Compound  Space group  Case  Theory  Remark  Frequency of the lowest Γ-point optical mode (negative values denote imaginary frequencies) [cm-1]
CoIrAgCu  Pmm2  -  DFT-PBEsol  -  85.09
VTa₂TiN₄  P3m1, trigonal  -  MACE-MPA-0 (machine-learned potential)  -  85.73
Ru₂CoPt₄Cu  P4/mmm, tetragonal  -  DFT-PBEsol  -  83.52
Co₃AgCu₂  P3m1, trigonal  -  EAM (force field)  -  49.19
WAu4  I4/mmm  -  SevenNet-l3i5 (machine-learned potential)  doubtful: it relaxed to a cell whose proportions differ from the given one's by over 8%  26.37
TiMnSe₈  P422, tetragonal  -  MACE-MPA-0 (machine-learned potential)  -  34.04
ZrNi₂Si₃  I4/mmm, tetragonal  -  MACE-MPA-0 (machine-learned potential)  -  61.79
mercuric tungstate  Cmcm, orthorhombic  -  PET-OMAD-S (machine-learned potential)  -  -108.4
Fe₃Al₂Ga  P3̄m1, trigonal  -  DFT-r2SCAN  doubtful  78.05
Mg₅MnPt₆  Immm, orthorhombic  -  DFT-PBEsol  not the ground state  82.18
Y₃Tl  Pm3̄m, cubic  +1.5% biaxial strain in the (111) plane  DFT-PBEsol  -  80.00
AlBi₃Mo₄N₁₂  C2, monoclinic  -  PET-OMAD-S (machine-learned potential)  -  55.65